Q: What does DFT (r2SCAN) give for YCrOTe2 in C2/m, monoclinic?
A: The states at the Fermi level per eV per atom of its element (Y 4d) is 0.067, the states at the Fermi level per eV per atom of its element (Cr 3d) is 0.40, the states at the Fermi level per eV per atom of its element (O 2p) is 0.017, the states at the Fermi level per eV per atom of its element (Te 5s) is 0.028 and the states at the Fermi level per eV per atom of its element (Te 5p) is 0.28.

Task: estimate the DFT (r2SCAN) result for Ca2PtIn in P4/mmm, tetragonal.
Answer: electrons per atom (filled shells, Pt 5d) 9.5, band centre from the Fermi level (filled shells, Pt 5d) -2.82 eV, electrons per atom (filled shells, In 5s) 1.5, band centre from the Fermi level (filled shells, In 5s) -5.17 eV, electrons per atom (filled shells, In 5p) 2.6 and band centre from the Fermi level (filled shells, In 5p) -1.60 eV

Task: estimate the r²SCAN+rVV10 result for GdDyCCl2 in P3m1, trigonal.
Answer: electron effective mass 0.43 electron masses

Q: What does r²SCAN+rVV10 give for Rb2CdBr4 in P2_1/m, monoclinic?
A: The nearest neighbours (Cd–Br) is 2.58 Å and the nearest neighbours (Rb–Br) is 3.40 Å.

Q: What does r²SCAN+rVV10 give for Ag2PbThBr8 in P-1, triclinic?
A: The mean Bader charge (Ag) is 0.49 e, the mean Bader charge (Pb) is 1.21 e, the mean Bader charge (Th) is 2.44 e and the mean Bader charge (Br) is -0.58 e.

Q: What does hybrid DFT (HSE06) give for K2Co3(SO4)3(OH)2·2H2O in Cmc21?
A: The sizes of the largest moments within atomic spheres (Co) is 2.65 μB.

Q: What does r²SCAN+rVV10 shifted to the HSE06 gap give for PbBi2Se4 in R-3m, rhombohedral?
A: The refractive index at long wavelengths is 4.06, the electronic permittivity is 16.5, the refractive index at 589 nm is 5.57, the birefringence at long wavelengths is 0.122, the birefringence at 589 nm is 1.152 and the onset of direct absorption at 1 per μm is 1.45 eV.

Task: estimate the hybrid DFT (HSE06) result for TbCrO4 in I4122 (remark: 4f levels left out).
Answer: calculated band gap 2.01 eV

Q: What does DFT (r2SCAN) give for Y4RuZn in C2/c, monoclinic?
A: The field gradient Vzz (Ru) is 13.2 ×10²¹ V/m², the field gradient's asymmetry (Ru) is 0.36, the quadrupole coupling size (Ru) is 147 MHz, the highest NQR line (Ru) is 43.0 MHz, the field gradient Vzz (Zn) is 2.81 ×10²¹ V/m² and the field gradient's asymmetry (Zn) is 0.38.

Task: estimate the hybrid DFT (HSE06) result for CsFeUN3 in P21/m.
Answer: calculated band gap 1.48 eV

Q: What does r²SCAN+rVV10 give for BaNiSb2 in Cmcm, orthorhombic?
A: The nearest neighbours (Ni–Sb) is 2.54 Å and the nearest neighbours (Ba–Sb) is 3.53 Å.

Q: What does DFT (r2SCAN) give for Li3AgHg in C2/c, monoclinic?
A: The states at Fermi level with spin-orbit coupling is 0.31 per eV per atom.

Q: What does DFT (r2SCAN) give for Ba2Ru2As2N in C2/m?
A: The colour CIELAB (L*) is 71, the colour CIELAB (a*) is -1, the colour CIELAB (b*) is 2 and the colour CIELAB (C*) is 3.

Q: What does DFT (r2SCAN) give for NH4BePO4 (ammonium beryllium phosphate) in Pna2_1, orthorhombic?
A: The electron mass (along c) is 0.54 m_e, the electron mass (along b) is 0.55 m_e and the electron mass (along a) is 0.56 m_e.

Q: What does DFT (r2SCAN) give for WMo4Si3 in I4/mcm, tetragonal?
A: The interband ε2 (0.5 eV) is 96, the interband ε2 (0.75 eV) is 69, the interband ε2 (1 eV) is 64, the interband ε2 (1.25 eV) is 42, the interband ε2 (1.5 eV) is 31 and the interband ε2 (2 eV) is 20.

Task: estimate the r²SCAN+rVV10 result for NiPtBi4 in P2_1/c, monoclinic.
Answer: plasma frequency 3.28 eV, rms Fermi velocity 5.55 ×10⁵ m/s, resistivity times mean free path 27.2 ×10⁻¹⁶ Ω m², lowest plasma frequency 3.21 eV, highest plasma frequency 3.34 eV and resistivity times mean free path along best axis 26.6 ×10⁻¹⁶ Ω m²

Task: estimate the r²SCAN+rVV10 result for UCl2F2 in C2/m.
Answer: formation energy -3.05 eV per atom

Q: What does DFT (r2SCAN) give for Ba2Pd3ZnSn4 in P-4m2, tetragonal?
A: The mean Bader basin volume (Ba) is 26.4 Å³, the mean Bader basin volume (Pd) is 24.3 Å³, the mean Bader basin volume (Zn) is 18.8 Å³ and the mean Bader basin volume (Sn) is 25.5 Å³.

Task: estimate the r²SCAN+U+rVV10 result for Rb2GaTiCl6 in C2/m.
Answer: electron mass (at 12° from the normal to the bc plane) 7.4 m_e, electron mass (at 12° from c) 20 m_e and electron mass (along b) 38 m_e

Task: estimate the DFT (r2SCAN) result for La3Cu2AmO8 in P4mm, tetragonal.
Answer: volume 13.9 Å³ per atom

Q: What does r²SCAN+rVV10 give for C12H28Cs2MgN12O22 in P-1, triclinic?
A: The density is 2.21 g/cm³.

Task: estimate the DFT (r2SCAN) result for CsAsOF4 in P2_1/c, monoclinic.
Answer: electron effective mass 0.88 electron masses

Task: estimate the DFT (r2SCAN) result for CmZnPO in R-3m, rhombohedral.
Answer: calculated band gap with spin-orbit coupling 1.19 eV

Task: estimate the r²SCAN + SOC result for SrTcH9 in P63/mmc.
Answer: valence spin splitting 0.00 meV, valence spin splitting coefficient α 0.00 eV Å, conduction spin splitting 0.00 meV and conduction spin splitting coefficient α 0.00 eV Å